First-principles data

crystal  system  method  remark  ΔM_spin of the FM slab upon adsorption [μB per molecule]
pristine Co(0001)  ordered monolayer of the amine C12H27N (R-NH2 → RNH2*, R = dodecyl), 4.76 molecules per nm², 1 per cell  optB88-vdW on rev-vdW-DF2 geometries  not checked against measurements; uncertain by about 0.2 μB  -0.3